formula, space group, case, functional, result
orthorhombic C2Ge3PbSi4, "Imm2, No. 44", -, HISS, calculated band gap 0.00 eV
triclinic AuHfInNb3, "P1, No. 1", -, rMS-RPBEl, density of states within about 0.4 eV of the Fermi level 0.778 states/eV per atom
TaV2C, Cmcm, -, DFT-HSE06, lowest optical phonon at the zone centre (negative if imaginary) 136.2 cm⁻¹
tetragonal BaGa2Pt2, "I4/mmm, No. 139", -, DFT-r2SCAN, resistivity from phonons at 300 K (in the basal plane) 18.72 μΩ cm; resistivity from phonons at 300 K (along c) 57.54 μΩ cm; electron-phonon coupling constant λ 0.594; electrons' mean free path at 300 K 5.369 nm
orthorhombic NiRuW2, "Pmm2, No. 25", +2% [001] uniaxial strain, revTPSS, mean Fermi velocity 3.398 10⁵ m/s
IrCu, P4/nmm, -, DFT-r2SCAN, volume 13.0 Å³ per atom
rhombohedral Cd3Mg2S4Se, "R3m, No. 160", -, DFT-HSE06, lattice constant a 4.135 Å; lattice constant c 50.71 Å; density 3.934 g/cm³; mean distance to the nearest neighbour 2.512 Å
monoclinic AlCaN3Si, "P21, No. 4", -, HSEsol, electron effective mass 0.99 electron masses
rhombohedral F3K, "R-3m, No. 166", -, WC, formation energy -1.44 eV per atom
wurtzite BeO, -, under biaxial strain of +1% in the (10-10) plane, PET-OMAD-S+D3(BJ) (machine-learned potential), "energy relative to the unstrained cell 2.088 meV/atom; mean in-plane stress, positive in tension 4.804 GPa"
LaInSe2, Pmn21, -, PET-OMat-S (machine-learned potential), shear modulus (Hill average) 25.05 GPa; Young's modulus (Hill average) 63.68 GPa; Poisson's ratio (Hill average) 0.271; longitudinal speed of sound in a polycrystal 3.573 km/s; transverse speed of sound in a polycrystal 2.003 km/s; elastic Debye temperature 220.2 K
monoclinic Na2O3Zr, "C2/c, No. 15", -, DFT-PBEsol, volume 14.9 Å³ per atom